First-principles data

* neptunium dodecaboride (NpB₁₂) (space group Fm3̄m, #225): PBEsol+SOC (remark: doubtful) calculated electronic band gap 0.00 eV